{"formula": "pristine tungsten (110) substrate", "case": "surface W atom (bonded to 10 W, and to N of the adsorbate; 0.2 Å above the adsorbate-free surface's top heavy atom; one of 3 alike) beside intact adsorbed Hf(NMe2)4, adsorbate coverage of 0.88 per nm²", "xc": "PBEsol ΔSCF on r²SCAN+rVV10 geometries", "remark": "its lab check passed, but had no case like this; at best metastable, as a reacted form is lower", "core-level W 4f7/2 binding energy (from the Fermi level, calibrated to one measured line) [eV]": 31.28, "core-level W 4f7/2 binding-energy shift (relative to the substrate's own line) [eV]": -0.11}